- amorphous oxide with a metal composition of In:Ga:Zn = 1:3:2, O atom (bonded to 1 In, 1 Ga and 2 Zn; 3.08 Å from the defect) at interstitial H (charge -1; as a hydroxyl; nearest metals Zn at 2.3 Å, Ga at 2.4 Å, Ga at 2.4 Å, In at 2.8 Å and In at 3.2 Å): HSE06 on r2SCAN geometries (remark: such values missed their lab check; a learned potential made the glass; metals trap two of the electrons, and in HSE06 such forms are almost never as stable as charge +1; includes a lasting rearrangement of the glass) NQCC C_Q for ¹⁷O 3.48 MHz
- cyclo[CH2CH2CH2CHCHCH] adsorbed on Si-terminated Mo5Si3(110): rev-vdW-DF2 smallest bond length between C of the adsorbate and Si of the surface 1.92 Å, smallest bond length between C of the adsorbate and Mo of the surface 2.34 Å, longest C-C bond length in the adsorbate 1.54 Å